With r2SCAN+rVV10, we obtain for tetrakis(dimethylamido)zirconium adsorbed on a full inhibitor layer of butanethiol (bound by BuSH → C4H9S* + ½ H2; 6.1 per nm²), less one molecule per cell, on bare W(110) (1.48 nm² cell) (remark: the reference layer relaxed to a lower form) a shortest distance from the molecule's N to an inhibitor's H of 2.57 Å, a vertical distance of the precursor's Zr above the undisturbed layer's highest heavy atom of 2.9 Å and a sum of the Bader net atomic charges over the adsorbed molecule of 0.02 e.